Computed values

rubidium potassium magnesium hydride (RbKMgH4) (space group I4mm), (100) facet, 6.1 Å film by DFT-r2SCAN → surface energy per unit area 0.38 J/m²
dipotassium polonide (space group Fm-3m), (111) facet, 19.1 Å film by DFT-HSE06 → surface energy per unit area 0.13 J/m²
cobalt palladium phosphide (CoPdP) (space group P4/nmm), (100) facet, 8.9 Å film by DFT (LDA) (remark: doubtful: it includes the strain energy of another functional's geometry) → surface energy per unit area 2.06 J/m²
TaNb2Ge6 (space group C222), (001) surface, 20.2 Å film by DFT (LDA) (remark: doubtful: it includes the strain energy of another functional's geometry) → surface energy per unit area 2.07 J/m²
In4GaAsSb4 (space group Imm2), (100) surface, 9.0 Å film by BEEF-vdW (remark: doubtful: it includes the strain energy of another functional's geometry) → surface energy per unit area 0.40 J/m²
Pd-Al compound Pd5Al2 (space group C2/c), (001) facet, 10.7 Å film by DFT-r2SCAN → surface energy per unit area 1.69 J/m²
SnSi6C (space group Cm), (010) facet, 3.6 Å film by PET-OMat-S (machine-learned potential) → surface energy per unit area 0.82 J/m²
Ba6Au2Al (space group Fmmm), (100) surface, 5.7 Å film by DFT (LDA) (remark: doubtful: it includes the strain energy of another functional's geometry) → surface energy per unit area 0.65 J/m²
Ti-Rh compound TiRh8 (space group I4/mmm), (110) facet, 5.7 Å film by DFT-HSE06 (remark: doubtful: it includes the strain energy of another functional's geometry) → surface energy per unit area 2.37 J/m²
InBr2 (space group Pnna), (001) surface, 15.5 Å film by DFT-PBEsol → surface energy per unit area 0.04 J/m²
alpha-NaVO3 (space group C2/c), (001) surface, 11.1 Å film by MACE-MPA-0 (machine-learned potential) → surface energy per unit area 0.48 J/m²
yttrium silver silicide (Y3Ag2Si4) (space group C2/m), (010) facet, 6.3 Å film by HSE12s+SOC (remark: doubtful: it includes the strain energy of another functional's geometry) → surface energy per unit area 1.27 J/m²